DFT results

cubic PbSr₆O₈ (space group No. 225)
functional: mBJ
theoretical band gap: 3.20 eV

hexagonal HfWS₄ (space group No. 187), at the lattice parameters of WMoS₄
functional: TASK
density of states N(E) averaged over approximately EF ± 0.2 eV: 0.117 states/eV per atom

trigonal AlB₂N₂P (space group No. 156)
functional: vdW-DF3-opt2
theoretical band gap: 0.00 eV

tetragonal CdMgSi₂P₄ (space group No. 82), under biaxial strain of -2.4% in the (001) plane
functional: hybrid DFT (HSE06)
theoretical band gap: 2.37 eV

CoNi3Al2 (space group P2/m)
functional: DFT (r2SCAN)
V/N: 11.4 Å³/atom

beta-yttrium trialuminide (space group No. 166)
functional: DFT (LDA)
density of states N(E) averaged over approximately EF ± 0.4 eV: 0.350 states/eV per atom

tetragonal Cs₂SiCl₅I (space group No. 107)
functional: N12
elastic tensor component C33: 10.72 GPa
elastic tensor component C44: 4.72 GPa
Poisson's ratio νH in the Hill approximation: 0.238
polycrystalline longitudinal sound velocity: 2.072 km s⁻¹
speed of sound (shear waves, polycrystal): 1.215 km s⁻¹
Debye temperature (elastic): 123.9 K

trigonal Cd₆S₅Se (space group No. 156)
functional: DFT (r2SCAN)
theoretical band gap: 1.21 eV

SrGeNb2O8 (space group C2/m)
functional: SevenNet-0 (machine-learned potential)
ΔHf: -2.43 eV per atom

Co2Fe (space group C2/c), +2.4% uniaxial strain along [010]
functional: PBEsol+DMFT
theoretical band gap: 0.00 eV

tetragonal AlCuRu₂ (space group No. 99)
functional: DFT-PBEsol
elastic tensor component C13: 195.6 GPa
elastic tensor component C33: 240.2 GPa
elastic tensor component C44: 171.3 GPa
free-carrier plasma energy averaged over all directions: 3.051 eV
ħω_p,ab: 3.268 eV
bare c-axis plasma frequency ωp,c: 2.563 eV

rhombohedral Y₅N₄ (space group No. 166)
functional: rev-vdW-DF2
theoretical band gap: 0.00 eV

trigonal Ag₂PbSe₂ (space group No. 164)
functional: DFT-PBEsol
ΔHf: -0.22 eV per atom

tetragonal NiPt₂W (space group No. 119)
functional: r2SCAN+SOC
V/N: 14.1 Å³/atom

hexagonal AcRbTe₂ (space group No. 194)
functional: PET-MAD-S 1.6 (machine-learned potential)
V/N: 43.2 Å³/atom

orthorhombic Ti₅ZrO₂ (space group No. 44)
functional: DFT-PBEsol
remark: doubtful: the cells may differ in a second way, such as a distortion that only some of them made, so their differences needn't come from the stated change
bulk modulus B: 159 GPa

triclinic BiScS₂ (space group No. 1)
functional: DFT (r2SCAN)
ΔHf: -1.44 eV per atom

tetragonal In₂PAs (space group No. 122)
functional: PET-OMAD-S (machine-learned potential)
ΔHf: -0.20 eV per atom

trigonal Sn₂Ni₂ScLa (space group No. 164)
functional: MACE-MPA-0 (machine-learned potential)
remark: without LO-TO splitting
highest-frequency Γ mode without LO–TO splitting: 217 1/cm

tetragonal Al₂GaScN₄ (space group No. 111)
functional: PBEsol on HSE06 bands+SOC
isotropic average of the electron mobility at room temperature: 528.7 cm²/Vs
mobility of electrons within the basal plane at room temperature: 513.0 cm²/Vs
300 K electron mobility along the crystallographic c-axis: 560.1 cm²/Vs
electron mobility along the stress direction at room temperature: 560.1 cm²/Vs
average electron mobility perpendicular to the stress at room temperature: 513.0 cm²/Vs

orthorhombic Sn₂Zn₂SSe₂Te (space group No. 25)
functional: DFT-PBEsol
remark: without LO-TO splitting
highest-frequency Γ mode without LO–TO splitting: 212 1/cm

delafossite CuYO₂ (space group No. 166)
functional: AM05
theoretical band gap: 2.68 eV
expt.: CuYO2 (phase not stated): optical gap 3.5 eV

tetragonal Ag₃CuCs₄Po₄ (space group No. 121)
functional: DFT-PBEsol
V/N: 35.6 Å³/atom

cubic NiMoTiHf (space group No. 216)
functional: MS1
density of states N(E) averaged over approximately EF ± 0.2 eV: 0.478 states/eV per atom
average band velocity magnitude at EF: 3.420 10⁵ m/s

L12 Pd₃V, under biaxial strain of +1.6% in the (111) plane
functional: SCAN+rVV10
remark: not the ground state; doubtful
strain energy per atom: 7.513 meV per atom

fluorite cadmium fluoride (space group No. 225)
functional: DFT (r2SCAN)
lowest zone-centre optic mode frequency (negative when imaginary): 231.8 1/cm

monoclinic AuAg₃TeSe (space group No. 8)
functional: M06-SX
theoretical band gap: 0.84 eV

tetragonal Cu₂RhTi (space group No. 139)
functional: DFT-PBEsol
bulk modulus B: 194 GPa

monoclinic Y₂C₃N₆ (space group No. 12), -4.5% equibiaxial strain in (001), other strain components zero
functional: DFT (LDA)
strain energy per atom: 37.99 meV per atom
mean in-plane stress (negative in compression): -12.37 GPa

trigonal SnK₂H₆ (space group No. 164)
functional: hybrid DFT (HSE06)
lowest zone-centre optic mode frequency (negative when imaginary): 86.90 1/cm

Ti2SiPTe2 (space group P-4m2)
functional: r2SCAN+D3(BJ)
density of states N(E) averaged over approximately EF ± 0.2 eV: 0.310 states/eV per atom

hexagonal W₃V₂C₂N₃ (space group No. 187)
functional: MACE-MPA-0 (machine-learned potential)
elastic tensor component C44: 104.4 GPa
Poisson's ratio νH in the Hill approximation: 0.340
polycrystalline longitudinal sound velocity: 6.827 km s⁻¹
speed of sound (shear waves, polycrystal): 3.358 km s⁻¹
Debye temperature (elastic): 528.4 K